First-principles data

Within PBEsol on HSE06 geometries, the Si–N complex (Si(Ga)–N(i)) in alpha-GaN (charge +1, spin 1/2, about Cs symmetry, nucleus: Ga with 4 N at 1.91 to 1.94 Å, 2.6 Å from the atom with the most spin) is found to have a ⁶⁹Ga quadrupole coupling constant of 33.7 MHz and a Voronoi atomic spin population ρ of 0.028 electrons.
The Ca–N complex (CaGa–NO) in beta-Ga2O3 in C2/m, no. 12 (charge +3, spin 1/2, on the O site with 3 Ga at a mean 1.91 Å and the Ga site with 6 O at a mean 2.00 Å, about C1 symmetry, nucleus: Ga with 4 O at 1.77 to 2.02 Å, 2.6 Å from the atom with the most spin) was studied in r2SCAN on HSE06 geometries, where its ⁶⁹Ga quadrupole coupling constant equals 55.9 MHz and its Voronoi atomic spin population ρ equals 0.013 electrons.